First-principles data

Within r²SCAN, La3Pt2Si3 (Cmcm) is found to have a field gradient Vzz (Pt) of 48.5 ×10²¹ V/m² and a field gradient's asymmetry (Pt) of 0.07. Within r²SCAN, La11Ag9Au4 (Cmmm) is found to have a field gradient Vzz (Au) of 18.3 ×10²¹ V/m², a field gradient's asymmetry (Au) of 0.32, a quadrupole coupling size (Au) of 242 MHz and a highest NQR line (Au) of 123 MHz.